First-principles data

According to r2SCAN, an O atom (bonded to 2 In and 1 Ga at 1.85 to 2.28 Å) in amorphous In-Ga-Zn oxide (In:Ga:Zn = 3:2:1) (defect-free, quenched sample 6) (remark: such values missed their lab check; a learned potential made the glass) has an electric quadrupole coupling constant C_Q of the O-17 nucleus of 5.15 MHz and an EFG tensor asymmetry of 0.34.

According to HSE06 on r²SCAN geometries, an O atom (bonded to 1 Ga and 2 Zn; 3.29 Å from the defect) at an O vacancy (charge 0; the missing O was bonded to 1 Ga and 2 Zn; nearest metals Zn at 1.6 Å, Ga at 1.6 Å, Zn at 2.1 Å, Zn at 3.3 Å and Ga at 3.3 Å) in a-In–Ga–Zn–O with cation ratio In:Ga:Zn = 1:1:2 (remark: such values missed their lab check; a learned potential made the glass; includes a lasting rearrangement of the glass) has an electric quadrupole coupling constant C_Q of the O-17 nucleus of 5.00 MHz.

According to LAK on r²SCAN geometries, an O atom (bonded to 1 In and 2 Zn; 3.63 Å from the defect) at an O vacancy holding one H (charge +1; as H on metal; the missing O was bonded to 4 In; nearest metals In at 2.1 Å, In at 2.2 Å, In at 2.4 Å, In at 2.7 Å and Zn at 3.0 Å) in a-In–Ga–Zn–O with cation ratio In:Ga:Zn = 2:1:3 (remark: such values missed their lab check; a learned potential made the glass) has an electric quadrupole coupling constant C_Q of the O-17 nucleus of 5.09 MHz.

According to HSE06 on r²SCAN geometries, an O atom (bonded to 2 In and 2 Zn; 3.74 Å from the defect) at interstitial H (charge -1; as a hydroxyl; nearest metals Zn at 2.3 Å, Zn at 2.4 Å, Zn at 2.7 Å, In at 2.7 Å and In at 3.0 Å) in amorphous indium zinc oxide with an atomic In:Zn ratio of 2:1 (remark: such values missed their lab check; a learned potential made the glass; it may ionize in a larger cell; metals trap two of the electrons, and in HSE06 such forms are almost never as stable as charge +1) has an electric quadrupole coupling constant C_Q of the O-17 nucleus of -1.76 MHz.

At the r2SCAN level, an O atom (bonded to 1 In and 3 Zn; 3.86 Å from the defect) at interstitial H (charge +1; as a hydroxyl; nearest metals Zn at 2.4 Å, Zn at 2.5 Å, Zn at 2.5 Å, Zn at 2.6 Å and Zn at 2.6 Å) in amorphous indium zinc oxide with an atomic In:Zn ratio of 1:5 (remark: such values missed their lab check; a learned potential made the glass; includes a lasting rearrangement of the glass) shows an electric quadrupole coupling constant C_Q of the O-17 nucleus of -1.97 MHz and an EFG tensor asymmetry of 0.41.

According to r2SCAN, an O atom (bonded to 1 In, 2 Ga and 1 Zn; 3.50 Å from the defect) at interstitial H (charge +1; as a hydroxyl; nearest metals Ga at 2.5 Å, In at 2.7 Å, In at 2.9 Å, Zn at 3.1 Å and Ga at 3.1 Å) in amorphous In-Ga-Zn oxide (In:Ga:Zn = 2:3:1) (remark: such values missed their lab check; a learned potential made the glass) has an electric quadrupole coupling constant C_Q of the O-17 nucleus of -3.18 MHz and an EFG tensor asymmetry of 0.19.

At the HSE06 on r²SCAN geometries level, an O atom (bonded to 4 Zn at 1.94 to 2.04 Å) in amorphous indium zinc oxide with an atomic In:Zn ratio of 1:3 (quenched structure 7, no defects) (remark: such values missed their lab check; a learned potential made the glass) shows an electric quadrupole coupling constant C_Q of the O-17 nucleus of -1.68 MHz.

At the r2SCAN level, an O atom (bonded to 2 In and 2 Zn; 3.71 Å from the defect) at an O vacancy with one H 3.0 Å away (charge -1; as H on metal; the missing O was bonded to 1 In, 1 Ga and 1 Zn; the metals nearest to the vacant site are Zn at 1.6 Å, In at 2.0 Å, Ga at 2.5 Å, Zn at 3.1 Å and Zn at 3.5 Å) in a-InGaZnO₄ obtained at a quenching rate of 270 K ps⁻¹ (remark: such values missed their lab check; a learned potential made the glass; it may ionize in a larger cell; metals trap two of the electrons, and in HSE06 such forms are almost never as stable as charge +1; includes a lasting rearrangement of the glass) shows an electric quadrupole coupling constant C_Q of the O-17 nucleus of -2.65 MHz and an EFG tensor asymmetry of 0.81.